Calculated properties

Calculations on Pd2 Sr1 Zn4 in P4$_{2}$/mnm with DFT (r2SCAN) yield a mean atomic volume of 17.6 Å³ per atom.